Task: estimate the vdW-DF2 result for NbHf2TiO8 (Cmm2) (+4.5% shear strain between [001] and [100]) (remark: doubtful).
Answer: mean density of states in a window of roughly ±0.4 eV centred on EF 0.318 states/eV per atom and electron spin polarization in an energy window around EF 55.77 %